DFT results

tetragonal Zn2SiO4 (I-42m)
functional: r²SCAN
strongest infrared line: 911 cm-1
strongest infrared line's intensity: 1177 km/mol
total infrared intensity: 3876 km/mol
highest polar longitudinal frequency: 1000 cm-1

CaP (P-62m)
functional: r²SCAN
strongest infrared line: 260 cm-1
strongest infrared line's intensity: 279 km/mol
total infrared intensity: 728 km/mol
highest polar longitudinal frequency: 332 cm-1

orthorhombic TbCu(SO4)(OH)3 (Pnma)
functional: r2SCAN and HSE06
strongest infrared line: 1092 cm-1
strongest infrared line's intensity: 1338 km/mol
total infrared intensity: 8183 km/mol
highest polar longitudinal frequency: 3737 cm-1

TiGeTe6 (C2/m)
functional: r2SCAN+rVV10 and r2SCAN
strongest infrared line: 64 cm-1
strongest infrared line's intensity: 436 km/mol
total infrared intensity: 2339 km/mol
highest polar longitudinal frequency: 292 cm-1

monoclinic In2S5 (Cc)
functional: r2SCAN+rVV10 and r2SCAN
strongest infrared line: 197 cm-1
strongest infrared line's intensity: 426 km/mol
total infrared intensity: 1822 km/mol
highest polar longitudinal frequency: 469 cm-1

perovskite ErCrO3
functional: r2SCAN+U and HSE06
strongest infrared line: 481 cm-1
strongest infrared line's intensity: 608 km/mol
total infrared intensity: 4287 km/mol
highest polar longitudinal frequency: 734 cm-1

monoclinic Sr3IrO6 (P21/c)
functional: r2SCAN and HSE06
strongest infrared line: 563 cm-1
strongest infrared line's intensity: 1769 km/mol
total infrared intensity: 9459 km/mol
highest polar longitudinal frequency: 708 cm-1

tetragonal Sc2VO4(AsO4) (I-4m2)
functional: r²SCAN
strongest infrared line: 789 cm-1
strongest infrared line's intensity: 4578 km/mol
total infrared intensity: 12350 km/mol
highest polar longitudinal frequency: 964 cm-1